Calculated properties

Compound & Symmetry & System & Functional & Remark & Lattice thermal conductivity κ$_L$ (300 K, 1e17 defects/cm³) [W/mK] & κ$_{lat}$(300 K) at a defect concentration of 1×10¹⁸ cm⁻³ [W/mK] & Phononic thermal conductivity at 300 K with 1 × 10¹⁹ defects per cubic centimetre [W/mK] & Phonon thermal conductivity at 300 K and a defect density of 1 × 10²⁰ cm⁻³ [W/mK] \\
\hline
3C-SiC & F$\bar{4}$3m & Mn-on-C substitution, charge +1, 2 unpaired electrons, Mn relaxed off the site, like an interstitial beside a vacancy, no free-carrier scattering & PBEsol (partly with r2SCAN force constants) + T-matrix and Boltzmann transport & the same calculation in r2SCAN missed its lab check on dopants that give free carriers; the defect's scattering is probably a little low; leaves out scattering by the defect's spin or reorientation; may not be converged in the phonon mesh; from a small supercell, whose images affect the defect strongly & 480 & 456 & 341 & 164 \\